Calculated properties

Formula; Symmetry; Case; observed; Theory; Remark; Result
La2AgCu; Amm2; -; -; r²SCAN+D3(BJ)-ATM+SOC; -; volume 26.4 Å3/atom
tetragonal Sr2Cu2CdO2S2; I4/mmm; -; -; PBEsol; -; E_f -1.35 eV per atom
tetragonal Sr2Ca2SbBiO; I4mm; -2% axial strain in the [001] direction; -; MACE-MPA-0 (machine-learned potential); -; "E(ε) − E(0) 2.775 meV/atom; axial stress under uniaxial loading (tensile positive) -1.550 GPa"
tetragonal RuCu; P4/nmm; -; -; PET-OMAD-S (machine-learned potential); -; E_f 0.15 eV per atom
tetragonal RuNi2Ge3; P4/mmm; -; -; PBEsol; -; "N(E) within ~0.2 eV of E_F 0.316 states/eV per atom; G_VRH 39.74 GPa; Hill Young's modulus E_H 111.1 GPa; single-crystal elastic constant C11 268.4 GPa; single-crystal elastic constant C12 154.3 GPa; single-crystal elastic constant C13 136.5 GPa"
orthorhombic TiAl3 (titanium trialuminide); Pmmm; using the NiAl3 cell parameters; unstrained TiAl3 (phase not stated): band gap 0 eV (metallic, no gap); PBEsol; -; computed band gap E_g 0.00 eV
trigonal Cd2Ga2S5; P-3m1; -; -; HSE06+D3; -; lowest zone-center optical phonon frequency (negative if imaginary) 31.50 cm⁻¹
monoclinic InSbTe3; P21/m; using the BiSbTe3 cell parameters; -; r2SCAN; -; "avg. NN distance r_NN 2.956 Å; average nearest-neighbor distance at the 6-coordinate In site 3.132 Å"
tetragonal Sn3Ge5; I-42m; -; -; HSE06; doubtful: the cell and its end members may not have kept one structure; enthalpy of mixing ΔH_mix with respect to pure I41/amd tin and I41/amd germanium 36.55 meV/atom
tetragonal CaZnAl; P4/nmm; -; -; SCAN+rVV10; -; N(E) within ~0.2 eV of E_F 0.424 states/eV per atom
orthorhombic Mg2PSb3; Cmc21; -; -; HSE06; -; average electron effective mass 0.42 m0
trigonal In2AlN3; P3m1; ε = -1.5% along [0001], all other strain components zero; -; SevenNet-0+D3(BJ) (machine-learned potential); -; "E(ε) − E(0) 3.056 meV/atom; axial stress under uniaxial loading (tensile positive) -4.734 GPa"
orthorhombic Mg3Rh2Au; Cmmm; using the Mg3Rh2Ni cell parameters; -; PBEsol; -; "total EPC strength λ 0.092; electron mean free path (EMFP) at room temperature 42.83 nm"
3R-tantalum(IV) sulfide; -; -; -; LDA; -; "N(E) within ~0.2 eV of E_F 0.762 states/eV per atom; mean carrier speed at the Fermi energy 2.785 10⁵ m/s"
cubic BaSrLuBiO6; F-43m; -; -; r²SCAN+D3(BJ); doubtful; directional harmonic mean hole mass ⟨1/m_h*⟩⁻¹ 0.912 m0
rhombohedral LuScB2O6; R-3; -; -; PET-OMAD-S (machine-learned potential); -; volume 10.7 Å3/atom